Computed values

Ir(111)-(2×2)-O (θ = 1/4, fcc sites), surface Ir atom (bonded to 9 Ir, and to C of the adsorbate; 1.2 Å below the adsorbate-free surface's top heavy atom; one of 2 alike) beside reacted GaMe3 (split into CH3Ga (on Ir) and 2 × CH3 (on Ir)), adsorbate coverage of 0.98 per nm² / r²SCAN+rVV10 (remark: other products may be lower) / Ir-Ir bond length (min) 2.70 Å / maximum Ir–Ir bond length 2.76 Å / d(Ir–C_ads) 2.11 Å